Calculated properties

| compound | symmetry | system | theory | density of electronic states g(E) within roughly 0.4 eV on either side of the Fermi level [states/eV per atom] |
|---|---|---|---|---|
| Ta3SnS6 | P63/mcm, no. 193 | neutral Ta on the Sn site (Ta_Sn), 40-atom host supercell | GGA-PBE | 0.291 |